Simulation summary

Formula  Case  Method  Remark  Result
amorphous Si3N4, surface groups: 4.3 NH2/nm² + 4.3 NH/nm²  (2,4-dimethylpentadienyl)(ethylcyclopentadienyl)ruthenium adsorbed on a full inhibitor layer of acetylacetone (enol) (bound by Hacac + NH2* → C5H7O2* + NH3; 3.4 per nm²), less one molecule per cell,, lateral cell area 1.16 nm², under 10 Pa of gas  transition-state theory on optB88-vdW//r2SCAN+rVV10  not checked against measurements; crowded by its periodic images; one patch of a glass that a learned potential made; the slab has a lower form; with estimated vibrations  log10 of the fractional coverage of physisorbed or chemisorbed intact molecules in equilibrium with the gas at 250 °C, not counting reactions -4.5
pristine (100) surface of TiN  bis(ethylcyclopentadienyl)ruthenium adsorbed on a full inhibitor layer of 3-hexyne (bound by hexyne → C6H9* + ½ H2; 2.8 per nm²), less one molecule per cell,, lateral cell area 1.78 nm², under 10 Pa of gas  transition-state theory on optB88-vdW//r2SCAN+rVV10  not checked against measurements; its electronic state is in doubt; with estimated vibrations  log10 of the fractional coverage of physisorbed or chemisorbed intact molecules in equilibrium with the gas at 250 °C, not counting reactions -3.3
a-SiO2 with an OH site density of 4.1 sites/nm²  MoO2Cl2 adsorbed on a full inhibitor layer of pyridine (bound by pyridine → pyridine*; 2.1 per nm²), lateral cell area 1.45 nm², under 10 Pa of gas  transition-state theory on HSE06-D3(BJ)//r2SCAN+rVV10  not checked against measurements; one patch of a glass that a learned potential made; the slab has a lower form; with estimated vibrations  log10 of the fractional coverage of physisorbed or chemisorbed intact molecules in equilibrium with the gas at 400 °C, not counting reactions -5.4
a-Al2O3 with an OH site density of 7.2 sites/nm²  HfCl4 adsorbed on a full inhibitor layer of acetylacetone (enol) (bound by Hacac + OH* → C5H7O2* + H2O; 3.6 per nm²), lateral cell area 1.11 nm², under 10 Pa of gas  transition-state theory on r2SCAN+rVV10  not checked against measurements; one patch of a glass that a learned potential made; the slab has a lower form; with estimated vibrations  log10 of the fractional coverage of physisorbed or chemisorbed intact molecules in equilibrium with the gas at 250 °C, not counting reactions 0.0
bare Mo(110)  MoO2Cl2 adsorbed on a full inhibitor layer of aniline (bound by aniline → C6H6N* + ½ H2; 2.6 per nm²), less one molecule per cell,, 1.54 nm² cell, gas at 10 Pa  transition-state theory on r2SCAN+rVV10  not checked against measurements; with estimated vibrations  log10 of the fractional coverage of physisorbed or chemisorbed intact molecules in equilibrium with the gas at 400 °C, not counting reactions 0.0
bare W(110)  bis(dimethylamino)dimethylsilane adsorbed, 1.13 nm² cell, gas at 10 Pa  transition-state theory on rev-vdW-DF2//r2SCAN+rVV10  this method missed its lab check on desorption  log10 of the fractional coverage of physisorbed or chemisorbed intact molecules in equilibrium with the gas at 250 °C, not counting reactions -1.9
a-TiO2 with an OH site density of 4.1 sites/nm²  MoO2Cl2 adsorbed on a full inhibitor layer of butanethiol (bound by BuSH + OH* → C4H9S* + H2O; 2.7 per nm²), lateral cell area 1.46 nm², under 10 Pa of gas  transition-state theory on HSE06-D3(BJ)//r2SCAN+rVV10  not checked against measurements; one patch of a glass that a learned potential made; with estimated vibrations  log10 of the fractional coverage of physisorbed or chemisorbed intact molecules in equilibrium with the gas at 400 °C, not counting reactions -2.8
bare NiSi(010), in the setting Pnma, whose b is the shortest axis  HfCl4 adsorbed on a full inhibitor layer of (dimethylamino)trimethylsilane (bound by SiMe3(NMe2) → SiC5H14N* + ½ H2; 0.9 per nm²), 1.13 nm² cell, gas at 10 Pa  transition-state theory on optB88-vdW//r2SCAN+rVV10  not checked against measurements; the slab has a lower form; with estimated vibrations  log10 of the fractional coverage of physisorbed or chemisorbed intact molecules in equilibrium with the gas at 250 °C, not counting reactions -0.4